| compound | system | method | remark | result |
|---|---|---|---|---|
| Al dopant on the Hf site at the 180° (100) domain wall in orthorhombic Pca2_1 HfO2 | with the tetragonal pattern reversed and the polar layers in register, charge -1, defect at (0, 0, 0) of the non-polar parent's cell, one defect per 51 Å² of wall, wall moving with oxygen crossing the cation plane | HSE06 on r²SCAN+rVV10 geometries | not checked against measurements; the wall slides freely from some places; uncorrected for its images' field, which can attract the wall | E_a for domain-wall motion past the defect (overall, easy direction) 0.377 eV; maximum cumulative energy rise as the domain wall passes the defect, harder direction 0.532 eV |
| an O vacancy with added F near the interface of Si4O5N2 on Si(001) | 0.3 Å into the amorphous Si4O5N2 from interface 1 | DFT-HSE06 | one site in one model | total spin magnetic moment (q = -1) 0.00 μB; length of the shortest bond formed by the F atom, with Si, charge state -1 1.585 Å; IAO atomic charge of F for the defect in charge state -1 -0.55 e |